Simulation summary

## NaGdCr2O8 in I-4m2
r2SCAN results
d_NN(Cr–O): 1.64 Å
d_NN(Gd–O): 2.35 Å
d_NN(Na–O): 2.38 Å

## rhombohedral ordered Mg0.5Hg0.5I in #166
r2SCAN+rVV10 results
d_NN(Mg–I): 2.90 Å
d_NN(Hg–I): 3.84 Å